Calculated properties

| Compound | System | Method | Remark | Result |
|---|---|---|---|---|
| α-cristobalite SiO<sub>2</sub>(101) with a single-silanol surface concentration of 4.9 × 10¹⁴ cm⁻² | reaction O-AlCl2* + N2H4 → O-AlCl(NHNH2)* + HCl (co-reactant's ligand exchange; following O-H* + AlCl3 → O-AlCl2* + HCl; the grafted Al is bonded to one O and one OH of the surface), 1.63 nm² cell | r2SCAN+rVV10 | not checked against measurements | reaction energy (from the separated reactants to the separated products) 0.63 eV; reaction energy (from the separated reactants to the separated products, at the best site found) 0.55 eV |
| clean surface of amorphous HfO<sub>2</sub> | ligand transfer O* + MoF6 → O-MoF5* + F*, which hands F to a top Hf atom (originally bonded to 5 O), 1.19 nm² cell | r2SCAN+rVV10 | one patch of a glass that a learned potential made; the saddle may be that of another motion | F-Hf distance at the transition state (a bond that the reaction forms) 1.94 Å; Mo-O distance at the transition state (a bond that the reaction forms) 1.79 Å; Mo-F distance at the transition state (a bond that the reaction breaks) 2.83 Å; lower bound on the transition state's imaginary frequency 32 cm-1 |